Formula & Space group & System & Functional & r²SCAN adsorption energy of OOH [eV] \\
\hline
In$_2$Au$_9$La$_3$ & Immm & (123) surface plane, slab: large & DFT-r2SCAN & 2.015 \\
AgPdO2 & P2/m & (10-2) surface & DFT-r2SCAN & 3.32 \\